Computed values

Hf6CuTe2, thin film exposing the (10-10) face, thickness t ≈ 13 Å (ordered-cell indices), Ti substitution at the outermost Hf sites by hybrid DFT (HSE06) → theoretical band gap 0.0 eV
AuBi, thin film exposing the (10-10) face, ~12 Å thick, outermost Bi replaced by Pb by HISS → theoretical band gap 0.0 eV
monoclinic NiS6F2 (C2/m, No. 12), 2D slab, thickness of 2 layers by hybrid DFT (HSE06) (remark: not the ground state; doubtful: the k-points may have missed a band edge, or a crossing of bands) → theoretical band gap 2.5 eV
monoclinic Sr2In2O5 (100) surface (C2/m, No. 12), 19.2 Å thick layer by mBEEF → theoretical band gap 1.9 eV